DFT results

With WC, we obtain for Co1 Hf1 Ni1 Si2 in C2/m, No. 12 an average DOS within approximately ±0.4 eV of the Fermi level of 0.638 states/eV per atom. Calculations on a neutral Hf-on-Zr antisite (site 1 of 2) in HfZr4N5 in R-3m (30-atom cell) with rev-vdW-DF2 yield an average DOS within approximately ±0.4 eV of the Fermi level of 0.320 states/eV per atom. Calculations on neutral V(Pb) in Ga1 Hg2 Pb2 Pt1 in R-3m, No. 166 (24 atoms per supercell) with r²SCAN yield an average DOS within approximately ±0.4 eV of the Fermi level of 0.402 states/eV per atom. Calculations on Cu(Li) in Ag1 Li3 in P6_3/mmc, No. 194 (1 of 18 replaced) with GGA-PBE yield an average DOS within approximately ±0.4 eV of the Fermi level of 0.336 states/eV per atom. Calculations on neutral H(i) in K1 P2 Pt2 Y1 in Pmm2, No. 25 (24 atoms per supercell) with GGA-PBE yield an average DOS within approximately ±0.4 eV of the Fermi level of 0.465 states/eV per atom. Calculations on P substituting for C in Nb2W3C2N3 in P-6m2 (1 in 8) with PW91 yield an average DOS within approximately ±0.4 eV of the Fermi level of 0.290 states/eV per atom. Calculations on cubic NbN with LAK yield an average DOS within approximately ±0.4 eV of the Fermi level of 0.429 states/eV per atom. With r²SCAN+rVV10, we obtain for Pt4 S2 Se3 Te3 in P3m1, No. 156 (remark: doubtful: it relaxed to a cell whose proportions differ from the given one's by over 8%) an average DOS within approximately ±0.4 eV of the Fermi level of 0.273 states/eV per atom. Calculations on Al2 Ta3 W3 in R32, No. 155 with AM05 (remark: doubtful) yield an average DOS within approximately ±0.4 eV of the Fermi level of 0.736 states/eV per atom. Calculations on Cd(Zn) in Al3 C3 Zn1 in R3m, No. 160 (25% Cd doping) with GGA-PBEsol (remark: doubtful) yield an average DOS within approximately ±0.4 eV of the Fermi level of 0.394 states/eV per atom. Calculations on ordered Hf0.2Zr0.8Se2 in R-3m, No. 166 with r²SCAN+SOC (remark: doubtful) yield an average DOS within approximately ±0.4 eV of the Fermi level of 0.265 states/eV per atom. Calculations on Cu2TlTe2 in I4/mmm with GGA-PBE yield an average DOS within approximately ±0.4 eV of the Fermi level of 0.349 states/eV per atom.